{"compound": "amorphous indium-gallium oxide (2:1 In:Ga)", "system": "O atom (bonded to 3 In and 1 Ga; 3.74 Å from the defect) at an O vacancy (charge +2; the missing O was bonded to 4 In; nearest metals In at 1.8 Å, In at 2.3 Å, In at 2.5 Å, In at 2.8 Å and Ga at 3.5 Å)", "method": "HSE06 on r2SCAN geometries", "remark": "such values missed their lab check; a learned potential made the glass; includes a lasting rearrangement of the glass", "quadrupole coupling C_Q of ¹⁷O [MHz]": 3.21}
{"compound": "gas-phase reaction Ti(C6H6)2 → Ti(C6H6) + C6H6", "method": "a collision-limit estimate on CCSD(T)//PBE0-D3(BJ) with Lindemann falloff", "remark": "not checked against measurements; the program warned about an electronic state; a ground state's spin is unsure; the products need a change of spin", "log10 of an upper bound on the rate constant in s⁻¹ (300 °C, in 100 Pa of N2)": -12.1}
{"compound": "baddeleyite (zirconium dioxide)", "system": "Ga-C pair (Ga_Zr–C_O), charge +1, at a 3-fold site of O, C1 symmetry, local vibrational mode: the highest of 2", "method": "RPBE at r2SCAN's lattice", "remark": "its lab check passed, but had no case like this; the structure may be metastable in r2SCAN", "harmonic wavenumber [cm-1]": 984}
{"compound": "aminated monoclinic HfO2(001), with 3.8 bridging NH2 and 3.8 bridging OH per nm²", "system": "recoil ejection of O from the surface, kick along the outward normal to the O atom, which has 2 O-Hf bonds to the surface and lies 1.25 Å below the highest atom, 1.06 nm² cell at 0 K", "method": "PBEsol on r2SCAN geometries", "remark": "not checked against measurements", "frozen-atom removal energy (to take neutral O far away with every atom frozen) [eV]": 9.96}
{"compound": "gas-phase abstraction Si(CH3)3(N(CH3)2) + CF3 → Si(CH2)(CH3)2(N(CH3)2) + CHF3", "method": "transition-state theory with Eckart tunneling on ωB97M-V//ωB97X-D3(BJ)", "log10 of the rate constant in cm³ molecule⁻¹ s⁻¹ (100 °C, high-pressure limit)": -17.8, "log10 of the rate constant in cm³ molecule⁻¹ s⁻¹ (200 °C, high-pressure limit)": -17.2, "log10 of the rate constant in cm³ molecule⁻¹ s⁻¹ (300 °C, high-pressure limit)": -16.7, "log10 of the rate constant in cm³ molecule⁻¹ s⁻¹ (400 °C, high-pressure limit)": -16.4}
{"compound": "4H-silicon carbide", "system": "B-B pair (B_Si–B_C), 4H polytype, charge 0, on the C site with 4 Si at 1.89 Å and the Si site with 4 C at 1.89 to 1.90 Å, atom: B with 3 C at 1.64 to 1.65 Å, part of the defect", "method": "HSE06 ΔSCF on r2SCAN geometries", "remark": "such values missed their lab check, which had only other elements", "core-level B 1s binding-energy shift (relative to B on Si's site at charge -1) [eV]": 1.02}
{"compound": "glassy ZnSnO₃", "system": "reaction Sn-O + HF → Sn-F + H-O of one molecule with one Sn-O bond, at one 1.96 Å bond picked as typical, with the attacked Sn bonded to 5 O, and the leaving O to 1 Sn and 2 Zn at angles of 110° and 112° to the bond, before the molecule comes", "method": "r2SCAN+rVV10", "remark": "a learned potential made the glass", "Bader charge of the attacked Sn [e]": 2.46, "Bader charge of the leaving O [e]": -1.24}
{"compound": "gallium(III) nitride", "space_group": "P6₃mc", "system": "N recoil, wurtzite structure, bonded to 4 Ga, 192-atom cell at 0 K, kicked along [-0.37 1 -0.63 0.32], 20° from pointing at a bonded neighbour, on a line that passes 0.7 Å from the Ga atom 1.8 Å ahead, one trajectory after a recoil of 29.7 eV", "method": "RPBE on r2SCAN geometries", "remark": "not checked against measurements; may depend on the k-points and the cell's size", "potential energy over the perfect crystal's (at the trajectory's highest frame) [eV]": 22.13}
{"compound": "reconstructed amorphous SiO₂ with F", "system": "recoil ejection of SiF from the surface, kick along the outward normal to the group SiF as a whole, which has 3 Si-O bonds to the surface and whose Si lies 1.22 Å below the highest atom, 1.45 nm² cell at 0 K, one trajectory after a recoil of 23.14 eV, the departing fragment being the kicked atoms with any ligands that hung on them, less any that have broken away", "method": "r2SCAN molecular dynamics", "remark": "a learned potential made the glass", "magnetic moment within the departing fragment's atomic spheres (at 72.21 fs) [μB]": 0.34, "magnetic moment within the departing fragment's atomic spheres (at 102.9 fs) [μB]": 0.24, "magnetic moment within the departing fragment's atomic spheres (at 136.59 fs) [μB]": 0.37}
{"compound": "the aqueous half-reaction [VOF(OH)(H2O)3] + H⁺ + e⁻ ⇌ [VF(OH)2(H2O)3]", "method": "ωB97M-V/SMD//B3LYP-D4 with no outer waters", "remark": "this method missed its lab check; the method's mean absolute error on like measurements is 0.49 V", "standard reduction potential vs SHE [V]": 0.55}
{"compound": "the reaction Rh(CH2CHCH2)(CO)2* → Rh(CO)2* + CH2CHCH2* on Si-terminated MnP-type RhSi(011) (axes b < a < c) precovered with 12.6 Si per nm²", "system": "1.58 nm² cell", "method": "RPBE//rev-vdW-DF2", "remark": "the search may have missed a lower arrangement of the layer", "energy of the transition state relative to the gas-phase reactant [eV]": -0.58, "energy of the transition state less that on the clean surface, both relative to the gas [eV]": 0.60}
{"compound": "the transition state of the gas-phase protolysis WOF4 + HN(CH3)2 → WO(N(CH3)2)F3 + HF", "system": "singlet path", "method": "ωB97X-D3(BJ)", "W-F distance (breaking bond) [Å]": 2.55, "W-F Mayer bond order (breaking bond)": 0.17, "H-N distance (breaking bond) [Å]": 1.89, "H-N Mayer bond order (breaking bond)": 0.07, "W-N distance (forming bond) [Å]": 1.98, "W-N Mayer bond order (forming bond)": 1.00}
{"compound": "the reaction WOF* → WF* + O* on Si-terminated tetragonal WSi2(112) precovered with 9.6 F per nm²", "system": "1.24 nm² cell", "method": "optB88-vdW//rev-vdW-DF2", "remark": "the same calculation in rev-vdW-DF2 missed its lab check on clean surfaces' barriers; the barrier may be too high, as the path starts above the reactants' lowest state; the surface itself rearranges; may include a further rebuilding of the surface", "energy of the transition state less that on the clean surface, both relative to the gas [eV]": 0.82}
{"compound": "beta-Ga2O3", "space_group": "C2/m", "system": "Be on Ga's site next to Mg on Ga's site, in its lowest form at each charge", "method": "r2SCAN", "remark": "not checked against measurements", "lowest principal value of the elastic dipole (positive if it expands the crystal) (charge 0) [eV]": -2.0, "middle principal value of the elastic dipole (positive if it expands the crystal) (charge 0) [eV]": 0.0, "highest principal value of the elastic dipole (positive if it expands the crystal) (charge 0) [eV]": 2.5}
{"compound": "wurtzite AlN", "space_group": "P63mc", "system": "Sb on N's site, charge +3, spin 3/2, about C3v symmetry, nucleus: Al with 4 N at 1.85 to 1.91 Å, 4.93 Å from the atom with the most spin, mean of 6 alike", "method": "r2SCAN on HSE06 geometries", "remark": "the ground state is unsure", "quadrupole coupling eQVzz/h of ²⁷Al [MHz]": -5.12, "net spin on the atom (in its Voronoi cell) [electrons]": 0.008}
{"compound": "the reactant complex of the gas-phase protolysis TaH2Cp2Cl + HCl → TaHCp2Cl2 + H2", "system": "singlet", "method": "ωB97M-V//ωB97X-D3(BJ)", "remark": "not checked against measurements", "enthalpy at 298 K relative to the separated reactants [kJ/mol]": -31.3}
{"compound": "cleavage of adsorbed (CH₃)₃CNH₂ to adsorbed (CH₃)₃CNH plus adsorbed H on Mo(110) precovered to 1.1 PhMe per nm²", "system": "1.75 nm² cell", "method": "harmonic transition-state theory on rev-vdW-DF2", "remark": "this method missed its lab check on clean surfaces' barriers; may be too fast, as any rise to the separated fragments isn't counted", "log10 of the forward rate constant in s⁻¹ (200 °C)": 7.8, "log10 of the forward rate constant in s⁻¹ (300 °C)": 8.6, "log10 of the forward rate constant in s⁻¹ (400 °C)": 9.3}
{"compound": "atomic nitrogen incorporated interstitially just below the (100)-oriented Cu surface", "system": "the most weakly bound atom of an adsorbed layer of 5.1 N atoms/nm² (3 per cell), with the others left on the surface, most stable site 2.15 to 4.3 Å deep", "method": "rev-vdW-DF2", "largest displacement of a host atom (in the cell, from all its N atoms together) [Å]": 0.46, "strain energy of the host lattice (in the cell, from all its N atoms together) [eV]": 0.82}
{"compound": "Cl-passivated Ge(111) slab, one Cl per top Ge atom, with 4.8 Cl per square nanometre adsorbed on it", "system": "1.25 nm² cell", "method": "HSE06//r2SCAN+rVV10", "remark": "a rebuilt layer, which a real surface needn't reach; r2SCAN+rVV10 missed its lab check on level shifts", "shift of the vacuum level from the unmodified surface (against the potential deep in the slab) [eV]": 0.01}
{"compound": "amorphous 10:1:1 indium-gallium-zinc oxide", "system": "O atom (bonded to 2 In and 1 Ga; 2.40 Å from the defect) at an O vacancy holding one H (charge -1; as H on metal; the missing O was bonded to 3 In; nearest metals In at 1.8 Å, In at 2.2 Å, In at 2.2 Å, In at 2.9 Å and In at 3.6 Å)", "method": "LAK on r2SCAN geometries", "remark": "such values missed their lab check; a learned potential made the glass; it may ionize in a larger cell; metals trap two of the electrons, and in HSE06 such forms are almost never as stable as charge +1", "quadrupole coupling C_Q of ¹⁷O [MHz]": 3.23}
{"compound": "titanium diboride", "space_group": "P6/mmm", "system": "Zr in solid solution, rich limits set by the pure elements or spontaneous vacancies, ignoring other compounds", "method": "PBEsol on r2SCAN geometries", "remark": "the same calculation in r2SCAN missed its lab check; may not be converged with the cell's size; this route is in doubt", "equilibrium activation energy of diffusion by Ti vacancies, from its most stable site (Ti-rich) [eV]": 12.05, "equilibrium activation energy of diffusion by Ti vacancies, from its most stable site (B-rich) [eV]": 8.66}
{"compound": "amorphous InGaZnO4", "system": "reaction Zn-O + CH3OH → Zn-OCH3 + H-O of one molecule with one Zn-O bond, at one 1.99 Å bond picked as typical, with the attacked Zn bonded to 5 O, and the leaving O to 3 Zn and 1 Ga at angles of 101°, 105° and 132° to the bond", "method": "r2SCAN+rVV10", "remark": "a learned potential made the glass; other bonds change too; a higher saddle may lie on the way", "zero-point correction to the transition-state energy (relative to the free gas and the empty glass) [eV]": 0.11}
{"compound": "reaction Mo(cyclo[CCHCHCHCH])(Cp)* → Mo(Cp)* + cyclo[CCHCHCHCH]* on Mo/Si-terminated tetragonal MoSi2(110)", "method": "optB88-vdW//rev-vdW-DF2", "remark": "this method puts whole depositions too far uphill; an adsorbate's ring lies on the surface, and has nearly left its metal", "reaction energy (each species adsorbed separately) [eV]": 0.21}
{"compound": "bixbyite indium(III) oxide", "space_group": "Ia3̄", "system": "H-N pair (Hᵢ–N_O), net spin 1 μB at charge +1 and 0 μB at charge 0, in a metastable form at charge +1", "method": "HISS + one-dimensional multiphonon theory with HSE06 coupling", "remark": "one charge is never the lowest (negative U); the host also self-traps holes; such values missed their lab check badly, and real capture can be far faster", "direct multiphonon capture cross-section at 300 K (hole capture at charge 0) [cm²]": 2.5e-15}